| Formula | Symmetry | System | Theory | Remark | Result |
|---|---|---|---|---|---|
| cubic Co1 Si1 | No. 198 | unsupported 1.75-nm-thick nanosheet with (100) faces, made, 32 atomic layers, both surfaces Co/Si-terminated and cut 0.87 Å above the next Co/Si plane, T = 300 K, transport along the lower-conductivity in-plane <100> direction | RPBE on rescaled r2SCAN geometries | not checked against measurements; functionals differ widely on its moments | ballistic conductance per width (Fermi level shifted by -0.2 eV) 5.22 G₀/nm; ballistic conductance per width (Fermi level shifted by -0.1 eV) 4.55 G₀/nm; ballistic conductance per width (Fermi level shifted by +0.1 eV) 4.42 G₀/nm; ballistic conductance per width (Fermi level shifted by +0.2 eV) 4.29 G₀/nm |
| Si | - | Be_Si | HSE06 hybrid DFT | a further charge may be stable | highest stable charge 0.00 e; lowest stable charge -2 e |